With GGA-PBE, we obtain for ZrTi5N6 [No. 12] a DOS within ~0.4 eV of EF of 0.418 states/eV per atom.
Calculations on a 2D sheet of ordered Hf0.5Ti0.5VO4 with RPBE (remark: doubtful) yield a DOS within ~0.4 eV of EF of 0.474 states/eV per atom and a spin polarisation in the vicinity of the Fermi level of 99.65 %.
Calculations on Sb at the Mo position (SbMo) in NbMoCN [No. 156] (11.1% Sb substitution) with LDA yield a DOS within ~0.4 eV of EF of 0.399 states/eV per atom.
With GGA-PBEsol, we obtain for neutral Pd on the Hf site (PdHf) (site 2 of 2) in D024 HfPd3 (32 atoms per supercell) a DOS within ~0.4 eV of EF of 0.304 states/eV per atom.